First-principles data

Li2PdPt (P-6m2) by optB86b-vdW => V/N 13.7 Å3/atom
calcium mercury telluride Ca2HgTe (Cmcm) by r²SCAN => V/N 30.9 Å3/atom
Gd3Rh2B2N3 (I4/mmm) by r²SCAN => V/N 13.5 Å3/atom
Cu2InGaS4 (I-4) by r²SCAN => V/N 19.9 Å3/atom
RuSi3As3 (Cm) by r²SCAN => V/N 18.5 Å3/atom
BeICl (I2_12_12_1) by r2SCAN+rVV10 => V/N 27.0 Å3/atom
lanthanum rhodium silicide LaRh3Si2 (P6/mmm) by r²SCAN => V/N 16.6 Å3/atom
sodium lead chloride Na3Pb2Cl7 (C2/m) by r2SCAN+rVV10 => V/N 24.4 Å3/atom